Simulation summary

Li7Mn5O12 in P2/m by DFT-HSE06 (remark: doubtful: the cells may be in different spin or electronic states, so their differences needn't come from the stated change) => density of states within about 0.4 eV of the Fermi level 0.080 states/eV per atom, spin polarisation near the Fermi level -100 %
NbPd<sub>5</sub>Al in No. 123, substitutional zinc on the palladium site (ZnPd) (11-fold site), 1/20 substitution by HISS => density of states within about 0.4 eV of the Fermi level 0.371 states/eV per atom
MgIrCuAl in No. 216, substitutional ruthenium on the iridium site (RuIr), 1/8 substitution by r²SCAN-L (remark: doubtful) => density of states within about 0.4 eV of the Fermi level 0.372 states/eV per atom
Y5Si3 in P63/mcm, Ti substituting for Y (15-fold site), 1 in 20 by DFT-PBEsol => density of states within about 0.4 eV of the Fermi level 0.710 states/eV per atom
La<sub>2</sub>NiO<sub>4</sub> in No. 64, substitutional lead on the lanthanum site (PbLa), 12.5% Pb substitution by MS0 => density of states within about 0.4 eV of the Fermi level 0.043 states/eV per atom, spin polarisation near the Fermi level 99.94 %
BaAu2Sn in P63/mmc by DFT-HSE06 => density of states within about 0.4 eV of the Fermi level 0.375 states/eV per atom, shear modulus (Hill average) 21.07 GPa, Young's modulus (Hill average) 55.27 GPa, elastic constant C11 92.49 GPa, elastic constant C12 44.35 GPa, elastic constant C13 27.86 GPa
AuGa2Se4 in P-42m, neutral Ga-on-Au antisite, 28-atom cell by DFT-HSE06 => density of states within about 0.4 eV of the Fermi level 0.292 states/eV per atom
NbWS<sub>2</sub>Se<sub>2</sub> in No. 8 by DFT (LDA) => density of states within about 0.4 eV of the Fermi level 0.446 states/eV per atom